Calculated properties

We ran DFT-r2SCAN on an O atom (bonded to 2 In, 1 Ga and 1 Zn at 1.90 to 2.31 Å) in a-InGaZnO4 at a low density of 4.75 g/cm³ (non-defective cell, melt-quench realization 4) (remark: such values missed their lab check; a learned potential made the glass) and found that its ¹⁷O NMR quadrupolar coupling parameter C_Q is 2.88 MHz and its EFG tensor asymmetry is 0.82.